Calculations on NiLu2SiS6 [P4/mmm] (cell parameters taken from La2NiSiS6) with GGA-PBEsol yield a mean density of states in a window of roughly ±0.2 eV centred on EF of 0.400 states/eV per atom.
Calculations on a free-standing 2D crystal of CuGeO2 with GGA-PBE (remark: doubtful) yield a mean density of states in a window of roughly ±0.2 eV centred on EF of 0.234 states/eV per atom.
In the lab, FeCl2 (CdCl2 type, R-3m) shows an ordered moment of 4.5 μB (for Fe, extrapolated to 0 K). With rev-vdW-DF2, we obtain for CdI2-type ferrous chloride a mean density of states in a window of roughly ±0.2 eV centred on EF of 0.806 states/eV per atom, an average Fermi velocity of 1.482 10⁵ m/s, a spin polarisation of the electronic states near the Fermi level of -100 % and a maximum local spin moment of 3.498 μB.
Calculations on simple cubic germanium [Pm-3m] with WC yield a mean density of states in a window of roughly ±0.2 eV centred on EF of 0.472 states/eV per atom and an average Fermi velocity of 14.19 10⁵ m/s.
With WC, we obtain for FeCoPtNi [Pmmm] (+1.5% biaxial strain in the (001) plane) a mean density of states in a window of roughly ±0.2 eV centred on EF of 0.756 states/eV per atom, an average Fermi velocity of 3.318 10⁵ m/s, a spin polarisation of the electronic states near the Fermi level of -55.23 % and a maximum local spin moment of 2.953 μB.
With DFT-LDA, we obtain for rock-salt TaC [Fm-3m] (+0.75% biaxial strain in the (110) plane) a mean density of states in a window of roughly ±0.2 eV centred on EF of 0.317 states/eV per atom and an average Fermi velocity of 9.409 10⁵ m/s.
With GGA-PBEsol, we obtain for TiHfSi2 [P21/m] ((001) plane strained biaxially by +1.2%) a mean density of states in a window of roughly ±0.2 eV centred on EF of 0.275 states/eV per atom, a total energy per atom referenced to zero strain of 3.869 meV atom⁻¹ and an avg. in-plane stress (+ = tension) of 3.376 GPa.
Calculations on NbBiPb2O6 [P4/mmm] with revPBE yield a mean density of states in a window of roughly ±0.2 eV centred on EF of 0.138 states/eV per atom.
With rSCAN, we obtain for Ti2NbN3 [P-3m1] (+2.4% biaxial strain in the (0001) plane) a mean density of states in a window of roughly ±0.2 eV centred on EF of 0.434 states/eV per atom.
Calculations on a sheet of ZnGeSe3 with DFT-LDA yield a mean density of states in a window of roughly ±0.2 eV centred on EF of 0.330 states/eV per atom.
Calculations on Zn2SrGe2 [I4/mmm] (external pressure of 0.5 GPa) with r²SCAN yield a mean density of states in a window of roughly ±0.2 eV centred on EF of 0.177 states/eV per atom.
With r²SCAN, we obtain for MoWTaS6 [P3m1] ((0001) plane strained biaxially by +1.5%, remaining dimensions unchanged) a mean density of states in a window of roughly ±0.2 eV centred on EF of 0.261 states/eV per atom.
With LAK, we obtain for TaTiC2 [R-3m] (cell parameters taken from ZrTaC2) a mean density of states in a window of roughly ±0.2 eV centred on EF of 0.321 states/eV per atom and an average Fermi velocity of 6.619 10⁵ m/s.
Calculations on Cu2AgCo2 [C2/m] (uniaxially strained by +2% along [001], zero transverse strain) with GGA-PBEsol yield a mean density of states in a window of roughly ±0.2 eV centred on EF of 0.942 states/eV per atom, a spin polarisation of the electronic states near the Fermi level of -66.31 %, a maximum local spin moment of 1.643 μB, a total energy per atom referenced to zero strain of 2.819 meV atom⁻¹ and a longitudinal stress in uniaxial tension (+) or compression (−) of 4.029 GPa.
With r²SCAN, we obtain for Ta [Im-3m] a mean density of states in a window of roughly ±0.2 eV centred on EF of 1.268 states/eV per atom and an average Fermi velocity of 6.106 10⁵ m/s.
Calculations on TiTaS4 [P-3m1] with LDA (VWN) yield a mean density of states in a window of roughly ±0.2 eV centred on EF of 0.381 states/eV per atom.
Calculations on SnNiCu2 [F-43m] with WC yield a mean density of states in a window of roughly ±0.2 eV centred on EF of 0.370 states/eV per atom and an average Fermi velocity of 8.718 10⁵ m/s.
Calculations on NiPtRu2 [P4/mmm] (+1.2% [100] uniaxial strain) with r²SCAN+rVV10 yield a mean density of states in a window of roughly ±0.2 eV centred on EF of 1.540 states/eV per atom and an average Fermi velocity of 3.272 10⁵ m/s.
With r²SCAN, we obtain for WTiGe [P-62m] ((11-20) plane strained biaxially by -0.5%) a mean density of states in a window of roughly ±0.2 eV centred on EF of 0.759 states/eV per atom, a total energy per atom referenced to zero strain of 0.714 meV atom⁻¹ and an avg. in-plane stress (+ = tension) of -1.270 GPa.
With AM05, we obtain for MoTaHfSi6 [P2] ((100) plane strained biaxially by +1.2%) a mean density of states in a window of roughly ±0.2 eV centred on EF of 0.295 states/eV per atom.
With GGA-PBEsol, we obtain for CuPt-ordered In2AsSb ((10-10) plane strained biaxially by +1.5%, remaining dimensions unchanged) (remark: doubtful) a mean density of states in a window of roughly ±0.2 eV centred on EF of 0.040 states/eV per atom.
With DFT-LDA, we obtain for Sn3NiP4 [I-42m] (remark: doubtful) a mean density of states in a window of roughly ±0.2 eV centred on EF of 0.081 states/eV per atom.
With GGA-PBEsol, we obtain for Al4Cu3 [C2/m] a mean density of states in a window of roughly ±0.2 eV centred on EF of 0.353 states/eV per atom.
With optB88-vdW, we obtain for VTaS5 [I4mm] (external pressure of 3 GPa) a mean density of states in a window of roughly ±0.2 eV centred on EF of 0.569 states/eV per atom.
Calculations on GaGeSiO6 [P2] with PBE+D3(BJ) yield a mean density of states in a window of roughly ±0.2 eV centred on EF of 0.878 states/eV per atom.
With WC, we obtain for FeCoNi2 [F-43m] (at 9 GPa) a mean density of states in a window of roughly ±0.2 eV centred on EF of 1.092 states/eV per atom, an average Fermi velocity of 2.230 10⁵ m/s, a spin polarisation of the electronic states near the Fermi level of -64.59 % and a maximum local spin moment of 2.643 μB.
Calculations on gallium bismuthide [Pm-3m] with GGA-PBE yield a mean density of states in a window of roughly ±0.2 eV centred on EF of 0.560 states/eV per atom.
With PW91, we obtain for YZnSi [P-62m] a mean density of states in a window of roughly ±0.2 eV centred on EF of 0.633 states/eV per atom.
Calculations on GeBiGaS4 [I-4m2] with GGA-PBE (remark: doubtful) yield a mean density of states in a window of roughly ±0.2 eV centred on EF of 0.088 states/eV per atom.
In the lab, Pd3Fe (Pm-3m) shows an ordered moment of 2.7 μB (Cu3Au type, for Fe). With revPBE, we obtain for L12 Pd3Fe [Pm-3m] a mean density of states in a window of roughly ±0.2 eV centred on EF of 0.791 states/eV per atom, an average Fermi velocity of 3.157 10⁵ m/s, a spin polarisation of the electronic states near the Fermi level of -46.21 % and a maximum local spin moment of 3.399 μB.
Calculations on Ta2Si [Fm-3m] with r²SCAN+rVV10 yield a mean density of states in a window of roughly ±0.2 eV centred on EF of 0.568 states/eV per atom and an average Fermi velocity of 6.252 10⁵ m/s.
With GGA-PBE, we obtain for Cu3Au-type SnPt3 (external pressure of 4 GPa) a mean density of states in a window of roughly ±0.2 eV centred on EF of 0.296 states/eV per atom and an average Fermi velocity of 3.079 10⁵ m/s.